DFT results

Formula	Symmetry	Case	Theory	Unrelaxed formation energy [eV]
YSc5N6	C2/m	neutral Sc vacancy, site 4g at 0 0.33 0, Sc-rich	r²SCAN	11.03